Formula	Symmetry	System	Functional	Remark	Result
WMo5Al2	P-4m2	-	r2SCAN+SOC	-	density of states within about 0.4 eV of the Fermi level 0.420 states/eV per atom
intermetallic Ca₂Ag	Pnma	neutral Ca on the Ag site (Ca_Ag), calcium-rich, 24 atoms/cell	HSE06	doubtful: it includes the strain energy of another functional's geometry	defect formation energy 1.2 eV
InGa₆AsSb₆	Cm	neutral Ga vacancy (V_Ga) (site 2 of 6), supercell size: 42 atoms, reference: pure elements	r2SCAN	doubtful	defect formation energy 2.7 eV
VCo3Ni4	I4/mmm	-	PBEsol	-	elastic constant C13 182.4 GPa; elastic constant C33 342.2 GPa; elastic constant C44 161.5 GPa; largest spin moment on one atom 1.667 μB; Poisson's ratio (Hill average) 0.286; longitudinal speed of sound in a polycrystal 6.619 km/s
intermetallic LuCo₃	C2/m	Ir on the Co site (Ir_Co) (site 2 of 3), 1 out of 27	SevenNet-0 (machine-learned potential)	-	substitution energy -0.5 eV
TiMn2Ga3	-	(100) film, about 8 Å thick ({110} on the underlying tetragonal axes)	PBEsol	doubtful	calculated band gap 0.0 eV
cadmium zinc selenide (Cd₃ZnSe₄)	Amm2	-	TM	-	calculated widest gap near the Fermi level 0.806 eV; calculated gap between filled and empty levels 0.806 eV
intermetallic Ir₄Rh₅Ni	P4/mmm	(110) surface plane, 3.8 Å thick film	PBEsol	-	surface energy 3.0 J/m²
Sc2HfIn3	P4/mmm	(101) surface, 6.1 Å film	HSE12s	doubtful: it includes the strain energy of another functional's geometry	surface energy 1.4 J/m²
magnesium beryllium cadmium telluride (Mg₂BeCd₃Te₆)	P3m1	Sb on the Te site (Sb_Te) (site 3 of 6), 16.7% Sb-doped	r2SCAN	doubtful	net spin moment of the cell 0.379 μB; largest spin moment on one atom 0.182 μB
strontium aluminum phosphide (SrAl₂P₂)	P6₃/mmc	Ga on the Al site (Ga_Al), 1 out of 12	MACE-MPA-0 (machine-learned potential)	-	substitution energy 0.1 eV
B2 PdMg	-	-	AM05	-	density of states within about 0.4 eV of the Fermi level 0.385 states/eV per atom
tantalum cobalt boride (TaCo₂B₄)	Immm	(001) surface plane, 12.4 Å thick film	HSE06	-	work function 5.3 eV
intermetallic LaCo₂	P6/mmm	(112̄0) surface plane, 3.9 Å thick film	HSE06	doubtful: the cells may be in different spin or electronic states, so their differences needn't come from the stated change	density of states within about 0.2 eV of the Fermi level 0.229 states/eV per atom; spin polarisation near the Fermi level 82.55 %; largest spin moment on one atom 1.893 μB
Rb₂OsF₂Br₄	C2/m	O on the F site (O_F), 1 out of 8	PBEsol	-	net spin moment of the cell 7 μB; largest spin moment on one atom 1.065 μB
intermetallic Sc₃CoIn₂	P4/mmm	neutral In on the Co site (In_Co), supercell size: 24 atoms, reference: pure elements	HSE06	doubtful: it includes the strain energy of another functional's geometry	defect formation energy 1.1 eV
intermetallic TiPtAl	P6₃/mmc	neutral Al on the Ti site (Al_Ti), supercell size: 36 atoms, reference: pure elements	OFR2	doubtful: it includes the strain energy of another functional's geometry	defect formation energy 0.5 eV
Co4ZnGa3	P4/mmm	-	HSE06	-	calculated band gap 0.0 eV
strontium palladium silicide (SrPd₆Si₄)	P6̄m2	neutral interstitial O atom (Oᵢ), supercell size: 33 atoms, reference: pure elements	BEEF-vdW	doubtful: it includes the strain energy of another functional's geometry	defect formation energy -1.8 eV
LaAuO3	P21/m	(100) surface, 11.4 Å film	r2SCAN	-	surface energy 0.7 J/m²
BeGePAs	I2₁2₁2₁	neutral Be on the As site (Be_As), periodic cell with 64 atoms	DD-r2SCANH	-	net spin moment of the cell 1 μB; largest spin moment on one atom 0.171 μB
intermetallic WTa₂Ru₅	Fmm2	-	PBEsol	-	transverse speed of sound in a polycrystal 2.151 km/s; elastic Debye temperature 295.6 K
intermetallic Y₅Co₂Pt	Fmmm	neutral Pt vacancy (V_Pt), periodic cell with 32 atoms	PBEsol	-	density of states within about 0.4 eV of the Fermi level 1.036 states/eV per atom
Ti6Ni3AgAl2	I4mm	-	r2SCAN+rVV10	-	volume 15 Å³ per atom
intermetallic MnNi₂	-	(001)-cut slab, ~11 Å thick ({100} of the parent cubic lattice), outermost Mn replaced by Fe	r2SCAN	-	net moment 1.6 μB per atom
Fe2CuAl3	-	(110) film, about 8 Å thick	PBEsol+DMFT	-	largest lasting moment of a d shell in the paramagnet 1.348 μB; largest instantaneous moment of a d shell 2.050 μB; mass enhancement of the quasiparticles 2.326
lanthanum cobaltite (LaCoO₃)	Pnma	(100) surface plane, 10.6 Å thick film	PBEsol	-	density of states within about 0.2 eV of the Fermi level 0.621 states/eV per atom; spin polarisation near the Fermi level -65.94 %; largest spin moment on one atom 1.498 μB
K₂CdP₂O₇	C2/c	S on the O site (S_O) (site 3 of 4), 1 out of 14	GW (G₀W₀@r2SCAN)	-	calculated widest gap near the Fermi level 5.514 eV; calculated gap between filled and empty levels 5.514 eV
Ti₂CN	P3m1	Sn on the Ti site (Sn_Ti) (site 1 of 6), 1 out of 24	BEEF-vdW	-	density of states within about 0.4 eV of the Fermi level 0.334 states/eV per atom
intermetallic CaAu₂Al	Pnma	(100) surface plane, 3.7 Å thick film	r2SCAN	doubtful	density of states within about 0.2 eV of the Fermi level 0.551 states/eV per atom
vanadium titanium oxide (V₂TiO₅)	Cmcm	(001) surface plane, 9.7 Å thick film	HSE06	-	mean distance to the nearest neighbour 1.881 Å; distance between the film's outermost nuclei 7.957 Å; shortest distance between two atoms 1.764 Å
Mn2NiPtS4O16	C2/m	-	HSEsol	doubtful	hole mass (harmonic mean over directions) 7.827 m_e